Simulation summary

trigonal LaAu$_{2}$ZnGa$_{2}$ (space group P$\bar{3}$m1, No. 164), (11$\bar{2}$0) facet, 8.7 Å thick film by DFT-r2SCAN → surface energy per unit area 1.01 J m⁻²
KF (space group Pm-3m), (110) surface, 9.0 Å film by WC → surface energy per unit area 0.36 J m⁻²
Cd2HgSe2Te (space group Cm), (010) surface, 11.0 Å film by DFT-PBEsol → surface energy per unit area 0.26 J m⁻²
Ni5As (space group C2/m), (110) surface, 8.1 Å film by r2SCAN+rVV10 → surface energy per unit area 2.03 J m⁻²